Crystal, Symmetry, Case, Theory, Remark, Result
near-interface V_Ga at Al2SiO5/GaN(0001), -, "0.8 Å into GaN from interface 1, Ga-face GaN (0001) / Al2SiO5, mixed 3 N, 1 O coordination", r2SCAN, one site in one model; a metastable level in HSE06; the defect moves or rebonds away from this site; includes a wider rearrangement of the stack; not converged with the cell's size; a broken-symmetry spin state; the same calculation in HSE06 missed its lab check, defect transition level (+3/0) above E_V of GaN 0.72 eV
Nb, Im-3m, "interstitial O paired with Ti substituting for Nb, 108-site cell, d_pair = 2.15 Å, 4 host neighbors in common, CN(O–Nb) = 5", RPBE on rescaled r²SCAN geometries, not checked against measurements, binding energy E_b (positive values indicate an attractive interaction) 0.205 eV
Si3N4 on polar Al0.25Ga0.75N surfaces, -, Ga atom (bonded to 4 N at 1.84 to 1.97 Å; 1.8 Å from the defect's centre; 1.5 Å into the Al0.25Ga0.75N from the interface at the N face (000-1) of Al0.25Ga0.75N) at an N dangling bond (backed by three Ga) (charge -1; 1.0 Å into the Al0.25Ga0.75N from the interface at the N face (000-1) of Al0.25Ga0.75N) in a stack, HSE06 ΔSCF, atoms' shifts narrowly missed their lab check; one small model of the interface, ΔE_B(Ga 2p) with respect to the mean E_B inside the Al0.25Ga0.75N without the defect -0.57 eV
single Cl-for-O substitution in an amorphous oxide with cation composition In:Ga:Zn = 1:3:6, -, "O site, pre-defect nearest-neighbor distances 2.12 Å (In), 2.15 Å (Zn), 2.29 Å (In), 2.41 Å (In)", r2SCAN, a learned potential made the glass; not checked against measurements; one site in one model; includes a lasting rearrangement of the glass, "Fermi level, counted upwards from the conduction band minimum, at which the ion takes two electrons and parts into a neutral O vacancy and a distant ion (charge +1) 0.92 eV"
Si2CN4, Aea2, Al-on-C substitution (AlC), G₀W₀@r²SCAN + r²SCAN relaxation energies, the carriers may be the host's own; an unsure finite-size correction; a charge may not be stable; the host's gap may be too narrow; not converged with the cell's size; not checked against measurements, ε(-1/-3) − E_v 5.25 eV
amorphous 2:1:3 indium-gallium-zinc oxide, -, "O atom (bonded to 2 In and 1 Zn; 3.28 Å from the defect) at interstitial H (charge +1; as a hydroxyl; nearest metals In at 2.6 Å, Ga at 2.6 Å, In at 2.7 Å, In at 3.1 Å and In at 3.2 Å)", r2SCAN, such values missed their lab check; a learned potential made the glass; includes a lasting rearrangement of the glass, C_Q(¹⁷O) 4.84 MHz; asymmetry η_Q of the quadrupole coupling tensor 0.66
AlAs, F-43m, "shear plane (111), shear direction [11-2], isotropic tension held at 2 GPa, remaining stresses relaxed, with the hydrostatically expanded crystal as the stress and strain reference", r2SCAN, -, strain enthalpy at 21% shear strain 94.6 meV/atom; strain enthalpy at 24.5% shear strain 123.9 meV/atom; strain enthalpy at 28% shear strain 155.8 meV/atom; strain enthalpy at 31.5% shear strain 189.8 meV/atom; strain enthalpy at 35% shear strain 225.8 meV/atom; strain enthalpy at 38.5% shear strain 263.1 meV/atom
In-Zn-O in the amorphous phase (In:Zn at. ratio 1:1), -, "O atom (bonded to 2 In and 2 Zn at 1.96 to 2.22 Å), quenched sample no. 6, free of defects", r2SCAN, "such values missed their lab check; a learned potential made the glass; the sign means little, as η is near 1", C_Q(¹⁷O) 2.00 MHz; asymmetry η_Q of the quadrupole coupling tensor 0.91